DFT results

DFT-r2SCAN gives Zn₂NI in Pnma, orthorhombic an energy released on O₂ uptake of 6.14 eV per molecule and an O₂ mass uptake (step 1) of 8.8 %. r2SCAN+rVV10 gives MnSe in P4̄3m, cubic (species: O2) an energy released on O₂ uptake of 4.94 eV per molecule and an O₂ mass uptake (step 1) of 8.0 %. DFT-r2SCAN predicts that CuN2I in Pmn21 (remark: the crystal is unstable) has an energy released on O₂ uptake of 3.47 eV per molecule. DFT-r2SCAN predicts that wurtzite-stannite Ag₂ZnGeS₄ has an energy released on O₂ uptake of 4.02 eV per molecule and an O₂ mass uptake (step 1) of 5.0 %. r2SCAN+rVV10 gives Sb3AsS6 in P-1 (remark: the crystal is unstable) an energy released on O₂ uptake of 3.99 eV per molecule. r2SCAN+rVV10 predicts that Bi₄CdTe₇ in P3̄m1, trigonal (remark: the crystal is unstable) has an energy released on O₂ uptake of 3.81 eV per molecule. DFT-r2SCAN predicts that As₈P₈Te₄ in P1̄, triclinic (remark: the crystal is unstable) has an energy released on O₂ uptake of 5.99 eV per molecule. r2SCAN+rVV10 predicts that SbAsS3 in P21/c (remark: the crystal is unstable) has an energy released on O₂ uptake of 4.02 eV per molecule. r2SCAN+rVV10 predicts that AgZn2InS4 in I-4 has an energy released on O₂ uptake of 4.00 eV per molecule and an O₂ mass uptake (step 1) of 19.9 %. r2SCAN+rVV10 gives AuPSe₄ in P4₂/mcm, tetragonal (remark: the crystal is unstable) an energy released on O₂ uptake of 6.10 eV per molecule. r2SCAN+rVV10 gives Cs₂TeSe₄ in Cmcm, orthorhombic an energy released on O₂ uptake of 3.26 eV per molecule and an O₂ mass uptake (step 1) of 5.1 %. r2SCAN+rVV10 gives CdIn2S4 in Fd-3m an energy released on O₂ uptake of 3.97 eV per molecule and an O₂ mass uptake (step 1) of 54.4 %. r2SCAN+rVV10 gives Cs4Ra2SnAs4 in Cc an energy released on O₂ uptake of 7.09 eV per molecule and an O₂ mass uptake (step 1) of 0.8 %. r2SCAN+D4 predicts that zinc-blende CdTe in F-43m has an energy released on O₂ uptake of 3.54 eV per molecule and an O₂ mass uptake (step 1) of 20.0 %. DFT-r2SCAN predicts that NaAsTe₂ in R3̄m, rhombohedral (remark: the crystal is unstable) has an energy released on O₂ uptake of 5.89 eV per molecule. r2SCAN+rVV10 predicts that RbAuTe in Pmma, orthorhombic has an energy released on O₂ uptake of 3.76 eV per molecule and an O₂ mass uptake (step 1) of 3.9 %. DFT-r2SCAN predicts that spinel LiTi₂O₄ in Fd3̄m, cubic (species: O2) has an energy released on O₂ uptake of 7.52 eV per molecule and an O₂ mass uptake (step 1) of 3.4 %. r2SCAN+rVV10 gives K2SnSe3 in P-1 (remark: the crystal is unstable) an energy released on O₂ uptake of 4.37 eV per molecule. DFT-r2SCAN predicts that CsCuSe₃ in C2/c, monoclinic (remark: the crystal is unstable) has an energy released on O₂ uptake of 5.71 eV per molecule. DFT-r2SCAN predicts that TlTbTe₄ in P4/nbm, tetragonal (remark: the crystal is unstable) has an energy released on O₂ uptake of 7.64 eV per molecule. DFT-r2SCAN predicts that NaCu₃TiS₄ in P4̄3m, cubic has an energy released on O₂ uptake of 5.51 eV per molecule and an O₂ mass uptake (step 1) of 4.1 %. DFT-r2SCAN predicts that SrMgSn in Pnma has an energy released on O₂ uptake of 11.07 eV per molecule and an O₂ mass uptake (step 1) of 6.9 %.